We ran RPBE//rev-vdW-DF2 on the Langmuir–Hinshelwood step RhF6* + SiCl3* → RhF5* + SiCl3F* on the Si termination of RhSi(011) (structure type MnP, lattice constants b < a < c) (remark: no saddle, as the path falls straight to the products; further bonds break past the saddle) and found that its energy barrier of the proposed pathway from the isolated adsorbed reactants is 1.38 eV. We ran optB88-vdW//rev-vdW-DF2 on BH3* + Cl* → BH2* + HCl* on Ru(0001) (remark: the same calculation in rev-vdW-DF2 missed its lab check; no saddle, and the path may rise further) and found that its energy barrier of the proposed pathway from the isolated adsorbed reactants is 2.10 eV. We ran r2SCAN+rVV10//rev-vdW-DF2 on the surface step TiBr* + H* → Ti* + HBr* on TiN(100) terminated by both N and Ti (remark: the same calculation in rev-vdW-DF2 missed its lab check; freeing the products takes more than this barrier; no saddle, and the path may rise further; a reactant or product has no intact minimum) and found that its energy barrier of the proposed pathway from the isolated adsorbed reactants is 2.60 eV. We ran RPBE//rev-vdW-DF2 on the reaction Cu(Me-amd)* + O* → Cu* + CH3NC(CH3)(O)NCH3* on Cu(111) (Me-amd: N,N'-dimethylacetamidinate) (remark: no saddle was found on the path) and found that its energy barrier of the proposed pathway from the isolated adsorbed reactants is 1.72 eV.